Calculated properties

Compound	Space group	Case	Method	Remark	Result
ZnBe2Se3	Cc	sulfur replacing selenium (SSe) (site 1 of 3), 1 in 18	GGA-PBEsol	-	energy of substitution -0.45 eV
FeTa2K3O9	P-3m1	neutral potassium vacancy (VK) (site 1 of 2), 30-atom cell, from the pure elements	r²SCAN	-	formation energy 4.72 eV
chalcopyrite GaCuTe2	-	tin replacing copper (SnCu), 1 in 8	r²SCAN+rVV10	doubtful: it includes the strain energy of another functional's geometry	energy of substitution 2.13 eV
Rb2WClI2Br3	Fmm2	-	r²SCAN	-	crystallographic density Dx 4.656 g/cm3; average distance from each atom to its closest neighbor 2.820 Å; unit cell dimension a 10.96 Å; unit cell dimension b 11.00 Å; cell length c 10.45 Å; average Br nearest-neighbor distance 2.533 Å